DFT results

Ga4 Se3 Te1 (space group P-3m1) (P-3m1 ordering, 17% unlike pairs) was studied in r²SCAN+D3(BJ), where its cell volume per atom equals 25.9 Å^3/atom.